When the (110) surface of Zr3TiN4 [Pm-3m] (ending in half a plane of Zr2N2 over ZrTiN2) is calculated with DFT (r2SCAN), the E_vac − EF is 2.2 eV.
When the (010) face of Ag2 S2 Sn1 Te1 [Imm2] (terminated by Ag over S, from the bulk band edges) is calculated with r2SCAN+rVV10, the ionization potential is 5.3 eV.